Formula & Case & Method & Remark & Thermodynamic (+2/0) level measured downwards from the conduction band minimum, with the site optimized separately for each charge state [eV] \\
\hline
oxygen vacancy, low-density amorphous InGaZnO4, 5.24 g/cc & independent structural model 2 with 168 atoms & r2SCAN & a learned potential made the glass; not checked against measurements; the RPA puts such levels lower in energy & -0.16 \\